According to PBEsol on HSE06 geometries, a B substitutional on C next to a B substitutional on C (BC–BC) in zinc-blende CSi (3C polytype, charge -1, spin 1/2, about C2v symmetry) has a combined contribution of all boron atoms to the net spin magnetisation of 0.42 electrons, a combined contribution of all carbon atoms to the net spin magnetisation of 0.31 electrons and a combined contribution of all silicon atoms to the net spin magnetisation of 0.28 electrons.

At the r2SCAN on HSE06 geometries level, a B substitutional on Mg next to a Ti substitutional on Mg (BMg–TiMg) in MgO (charge +2, spin 1/2, about C1 symmetry) shows a combined contribution of all boron atoms to the net spin magnetisation of 0.00 electrons, a combined contribution of all magnesium atoms to the net spin magnetisation of 0.01 electrons, a combined contribution of all oxygen atoms to the net spin magnetisation of 0.10 electrons and a combined contribution of all titanium atoms to the net spin magnetisation of 0.88 electrons.

At the hybrid DFT (HSE06) level, a C substitutional on N next to a S substitutional on N (CN–SN) in BN in F4̄3m (charge +1, spin 1/2, about Cs symmetry) shows a combined contribution of all boron atoms to the net spin magnetisation of 0.21 electrons, a combined contribution of all carbon atoms to the net spin magnetisation of 0.36 electrons, a combined contribution of all nitrogen atoms to the net spin magnetisation of 0.34 electrons and a combined contribution of all sulfur atoms to the net spin magnetisation of 0.09 electrons.

At the PBEsol on HSE06 geometries level, B on Si's site next to interstitial F in zinc-blende SiGe in F-43m (an ordered alloy, charge -1, spin 1/2, about C3v symmetry) (remark: this charge is never the stable one; probably depends on the cell's size) shows a combined contribution of all boron atoms to the net spin magnetisation of 0.01 electrons, a combined contribution of all fluorine atoms to the net spin magnetisation of 0.03 electrons, a combined contribution of all germanium atoms to the net spin magnetisation of 0.52 electrons and a combined contribution of all silicon atoms to the net spin magnetisation of 0.44 electrons.

At the hybrid DFT (HSE06) level, a B substitutional on Si next to a H interstitial (B_Si–Hᵢ) in hafnon (HfO₄Si) (charge -1, spin 1/2, about C1 symmetry) (remark: this charge is never the stable one) shows a combined contribution of all boron atoms to the net spin magnetisation of 0.43 electrons, a combined contribution of all hydrogen atoms to the net spin magnetisation of 0.00 electrons, a combined contribution of all hafnium atoms to the net spin magnetisation of 0.08 electrons, a combined contribution of all oxygen atoms to the net spin magnetisation of 0.33 electrons and a combined contribution of all silicon atoms to the net spin magnetisation of 0.15 electrons.

According to DD-PBE0 on HSE06 geometries, a B substitutional on Ga next to a Be interstitial (B_Ga–Beᵢ) in GaN (charge +1, spin 1/2, about Cs symmetry) (remark: this charge is never the stable one) has a combined contribution of all boron atoms to the net spin magnetisation of 0.49 electrons, a combined contribution of all beryllium atoms to the net spin magnetisation of 0.02 electrons, a combined contribution of all gallium atoms to the net spin magnetisation of 0.18 electrons and a combined contribution of all nitrogen atoms to the net spin magnetisation of 0.30 electrons.